Zn2CaP2 [P-3m1]
functional: r2SCAN + SOC
remark: The undoped crystal's own electrons and holes change the coefficient by 10 μV/K or more up to 10¹⁸ per cm³ at 900 K, and the second set's often at heavier doping and lower temperature too. Those values hang on the gap, and on giving electrons and holes the same relaxation time. r2SCAN usually makes a gap too narrow. HSE06 gives these bands a gap of 1.51 eV
intrinsic carrier concentration at 600 K: 1.5e+15 per cm³
intrinsic carrier concentration at 900 K: 1.1e+17 per cm³

Ba2SiTe4 [P2_1/m]
functional: HSE06 + SOC
intrinsic carrier concentration at 900 K: 4.2e+15 per cm³

La2TeS2 [P-3m1]
functional: r2SCAN and r2SCAN+rVV10
total (electronic + ionic) dielectric constant: 15

barium nickel vanadate [R-3], evaluated at temperature T = 600 K
functional: r2SCAN+U
cutoff frequency for 50% of the phonon heat transport in 100 nm grains: 69 cm^-1
cutoff frequency for 90% of the phonon heat transport in 100 nm grains: 334 cm^-1

Au3NbTe2Se2 [Cmm2]
functional: HSE06
electronic contribution to the dielectric constant: 8.12
optical refractive index: 2.85
birefringence Δn: 0.083
sub-bandgap reflectance: 0.231
high-frequency polarizability α_∞: 38.2 Å³ per formula unit

Hf3Se2 [I4/mmm]
functional: r2SCAN
a-axis resistivity at room temperature: 20 μΩ·cm
ρ_c(300 K): 280 μΩ·cm

CuZn2GaS4 [I-42m]
functional: r2SCAN
Cu root mean square displacement (1D RMSD) at 0 K: 0.052 Å
Zn root mean square displacement (1D RMSD) at 0 K: 0.047 Å
Ga root mean square displacement (1D RMSD) at 0 K: 0.042 Å
S root mean square displacement (1D RMSD) at 0 K: 0.049 Å

bismuth trisulfide [R-3m], evaluated at temperature T = 300 K
functional: r2SCAN+rVV10
cutoff frequency for 50% of the phonon heat transport in 100 nm grains: 45 cm^-1
cutoff frequency for 90% of the phonon heat transport in 100 nm grains: 162 cm^-1